First-principles data

When Ca6BiSiN2 (Fm-3m) is calculated with AM05, the electronic DOS in a window of about ±0.2 eV centered on the Fermi energy is 0.522 states/eV per atom. When ordered In<sub>0.75</sub>Ga<sub>0.25</sub>N (P6<sub>3</sub>mc) (+1% equibiaxial strain in (10-10)) is calculated with DFT-LDA, the atomic volume is 14.2 Å^3/atom. We ran DFT (PBE) on Ba2TiVS6 (P-3m1) (+2% biaxial strain in the (0001) plane, other dimensions held) and found that its net magnetic moment μ is 0.02 μB/atom. We ran PET-MAD-S 1.6 (machine-learned potential) on W<sub>2</sub>MoGeSi<sub>5</sub> (I4mm) and found that its formation energy is -0.29 eV atom⁻¹.